First-principles data

[PET-OMAD-S (machine-learned potential)] Cd3Zn2Te5(010) surface (Cm, No. 8), film thickness 8.9 Å: surface energy = 0.26 J/m²
[MACE-MPA-0 (machine-learned potential)] FePt3(100) surface (I4/mmm, No. 139), film thickness 3.9 Å: surface energy = 1.95 J/m²